First-principles data

| Compound | System | Method | Remark | Result |
|---|---|---|---|---|
| Cu interstitial at the (101̄1) twin boundary in WC-type TaN | one solute atom per 0.90 nm² | RPBE | not checked against measurements | Rice-Wang change in the work of separation per solute atom (negative if embrittling) (solute at its most stable site on either fracture surface) -4.31 eV |
| Mg at the Σ7 (0001) twist boundary in hexagonal close-packed Ru | one solute atom per 1.33 nm² | RPBE | only its sign in r2SCAN was checked against measurements | Rice-Wang change in the work of separation per solute atom (negative if embrittling) (solute at its most stable site on either fracture surface) -0.92 eV |
| Rh-site Zr at the [11̄0] symmetric tilt Σ3 (112) grain boundary in CsCl-type RhAl | one solute atom per 0.87 nm² | RPBE | not checked against measurements | Rice-Wang change in the work of separation per solute atom (negative if embrittling) (solute at its most stable site on either fracture surface) -1.17 eV |
| Cu substituting for Ni at the Σ5 (310)[001] symmetric tilt grain boundary in fluorite NiSi2 | one solute atom per 0.92 nm² | RPBE | not checked against measurements; the fracture surfaces are metastable; the cut leaves faces that lie above the crystal's plain ones | Rice-Wang change in the work of separation per solute atom (negative if embrittling) (solute left where the cleavage finds it) 0.13 eV |
| Pd at the Σ27 (115)[1-10] symmetric tilt grain boundary in fcc Cu | one solute atom per 1.00 nm² | RPBE | only its sign in r2SCAN was checked against measurements | Rice-Wang change in the work of separation per solute atom (negative if embrittling) (solute at its most stable site on either fracture surface) 0.07 eV |
| bcc Mo symmetric tilt Σ9 (114)/[11̄0] GB with Ca solute | one solute atom per 0.84 nm² | DFT (PBEsol) | only its sign in r2SCAN was checked against measurements | Rice-Wang change in the work of separation per solute atom (negative if embrittling) (solute left where the cleavage finds it) -1.65 eV |
| substitutional Cu at the Al site of the Σ5 (210)[001] symmetric tilt grain boundary in CsCl-type RuAl | one solute atom per 1.19 nm² | RPBE | not checked against measurements | Rice-Wang change in the work of separation per solute atom (negative if embrittling) (solute left where the cleavage finds it) 0.31 eV |
| Y segregated to the coincidence interface between Mo(001) and TiN(001) | one solute atom per 0.79 nm², matched at 8:9 surface cells, rotated by 45°, TiN strained by -0.7% and -0.7% | RPBE | the same calculation in r2SCAN missed its lab check; an idealized interface, with no sites tried inside the TiN | Rice-Wang change in the work of separation per solute atom (negative if embrittling) (solute on the TiN fracture surface) 2.62 eV |
| tungsten at the coincidence interface of copper (111) with silicon-terminated 3C-SiC(111) | one solute atom per 0.72 nm², matched at 13:9 surface cells, rotated by 13.9°, SiC strained by -1.4% and -1.4% | DFT (PBEsol) | the same calculation in r2SCAN missed its lab check; an idealized interface, with no sites tried inside the SiC; the conductor would break within itself first | Rice-Wang change in the work of separation per solute atom (negative if embrittling) (solute on the Cu fracture surface) 0.94 eV |
| WSi₂ (C11b) (211) twin boundary with Sn on Si sites | one solute atom per 0.85 nm² | DFT (PBEsol) | not checked against measurements | Rice-Wang change in the work of separation per solute atom (negative if embrittling) (solute left where the cleavage finds it) -0.45 eV |
| interstitial C at the Σ5 (310)[001] symmetric tilt grain boundary in L12 Al₃Sc | one solute atom per 1.06 nm² | r2SCAN meta-GGA | not checked against measurements | Rice-Wang change in the work of separation per solute atom (negative if embrittling) (solute at its most stable site on either fracture surface) -0.16 eV; change in the work of separation per area (solute at its most stable site on either fracture surface) -0.02 J/m²; free-surface segregation energy from an interstitial site in bulk Al3Sc (negative if bound) (solute at its most stable site on either fracture surface) -1.02 eV |
| Cu_Si substitutional defect at the coincidence-site-lattice interface of Si-terminated CoSi₂(111) and Ru(0001) | one solute atom per 0.86 nm², matched at 7:13 surface cells, rotated by 5.2°, Ru strained by 2% and 2% | DFT (PBEsol) | the same calculation in r2SCAN missed its lab check; an idealized interface, with no sites tried inside the Ru; the conductor would break within itself first | Rice-Wang change in the work of separation per solute atom (negative if embrittling) (solute on the CoSi2 fracture surface) 0.23 eV |
| Au segregant at the Ti-terminated Ru(0001)/TiN(111) coincidence interface | one solute atom per 1.01 nm², matched at 16:13 surface cells, rotated by 13.9°, TiN strained by 0.3% and 0.3% | RPBE | the same calculation in r2SCAN missed its lab check; an idealized interface, with no sites tried inside the TiN; the conductor would break within itself first | Rice-Wang change in the work of separation per solute atom (negative if embrittling) (solute on the Ru fracture surface) -0.70 eV |
| substitutional Co on Al sites at the RuAl(110)/TaN(0001) interface (WC-type TaN, Ta-terminated) | one solute atom per 1.51 nm², matched at 6:10 surface cells, rotated by 24.7°, TaN strained by 1.6% and -0.5% | DFT (PBEsol) | the same calculation in r2SCAN missed its lab check; an idealized interface, with no sites tried inside the TaN; the conductor would break within itself first | Rice-Wang change in the work of separation per solute atom (negative if embrittling) (solute on the RuAl fracture surface) 0.51 eV |
| Ta substituting for Si at the (131) twin boundary in C54 TiSi2 | one solute atom per 0.73 nm², with a the shortest axis and c the longest | DFT (PBEsol) | not checked against measurements | Rice-Wang change in the work of separation per solute atom (negative if embrittling) (solute at its most stable site on either fracture surface) -0.01 eV |
| substitutional Ru on Al sites at the Al₃Sc(111)/TaN(0001) interface (WC-type TaN, N-terminated) | one solute atom per 0.87 nm², matched at 1:4 surface cells, rotated by 0°, TaN strained by -1.6% and -1.6% | RPBE | the same calculation in r2SCAN missed its lab check; an idealized interface, with no sites tried inside the TaN; the conductor would break within itself first; the fracture surfaces are metastable | Rice-Wang change in the work of separation per solute atom (negative if embrittling) (solute on the Al3Sc fracture surface) 0.66 eV |
| C solute atom at the [11̄0]-axis Σ3 symmetric tilt CSL boundary on the (112) plane of bcc Ta | one solute atom per 0.80 nm² | DFT (PBEsol) | only its sign in r2SCAN was checked against measurements | Rice-Wang change in the work of separation per solute atom (negative if embrittling) (solute left where the cleavage finds it) 0.49 eV |
| H in an interstitial site at the coincidence boundary between TiSi₂(001) (C54 phase) and TiN(111) (N-terminated) | one solute atom per 1.38 nm², matched at 7:19 surface cells, rotated by 4.2°, TiN strained by -3.1% and -3.6%, with a the shortest axis and c the longest | RPBE | the same calculation in r2SCAN missed its lab check; an idealized interface, with no sites tried inside the TiN; the fracture surfaces are metastable; the host has moments that may be an artifact; the conductor would break within itself first | Rice-Wang change in the work of separation per solute atom (negative if embrittling) (solute on the TiN fracture surface) -1.55 eV |
| interstitial boron at the coincidence boundary between B20-type CoSi(001) and the N-terminated TiN(111) surface | one solute atom per 1.15 nm², matched at 6:15 surface cells, rotated by 0°, TiN strained by 1.5% and -2.4% | r2SCAN meta-GGA | this method missed its lab check; an idealized interface, with no sites tried inside the TiN; r2SCAN probably overstates its magnetism; may not be fully relaxed; the host has moments that may be an artifact; the interface was relaxed in a higher electronic state | Rice-Wang change in the work of separation per solute atom (negative if embrittling) (solute on the CoSi fracture surface) 1.63 eV; change in the work of separation per area (solute on the CoSi fracture surface) 0.23 J/m² |
| H at the coincidence interface of Cu(111) with two sheets of 2H-MoS2 | one solute atom per 1.04 nm², matched at 19:12 surface cells, rotated by 6.6°, MoS2 strained by -0.2% and -0.2% | RPBE+D4 | the same calculation in r2SCAN missed its lab check; an idealized interface, with no sites tried inside the MoS2; includes a transfer of charge that parted faces wouldn't have | Rice-Wang change in the work of separation per solute atom (negative if embrittling) (solute on the MoS2 fracture surface) 1.13 eV |
| Mo-for-Si substitution at the Σ5 (310)[001] STGB of fluorite CoSi₂ | one solute atom per 0.89 nm² | RPBE | not checked against measurements; the fracture surfaces are metastable; the host has moments that may be an artifact | Rice-Wang change in the work of separation per solute atom (negative if embrittling) (solute left where the cleavage finds it) 0.57 eV |
| Ag at the coincidence interface of Ir(111) with Si-terminated 3C-SiC(111) | one solute atom per 0.77 nm², matched at 4:3 surface cells, rotated by 30°, SiC strained by 1.9% and 1.9% | r2SCAN meta-GGA | this method missed its lab check; an idealized interface, with no sites tried inside the SiC; the conductor would break within itself first; includes a transfer of charge that parted faces wouldn't have | Rice-Wang change in the work of separation per solute atom (negative if embrittling) (solute on the SiC fracture surface) -0.55 eV; change in the work of separation per area (solute on the SiC fracture surface) -0.11 J/m² |
| magnesium at the Σ7 (321)[1̄11] symmetric tilt grain boundary in fcc iridium | one solute atom per 0.83 nm² | RPBE | only its sign in r2SCAN was checked against measurements | Rice-Wang change in the work of separation per solute atom (negative if embrittling) (solute left where the cleavage finds it) -0.18 eV |
| Al-site Ni at the [11̄0] symmetric tilt Σ3 (111) grain boundary in CsCl-type IrAl | one solute atom per 0.62 nm² | RPBE | not checked against measurements; the fracture surfaces are metastable | Rice-Wang change in the work of separation per solute atom (negative if embrittling) (solute at its most stable site on either fracture surface) -0.06 eV |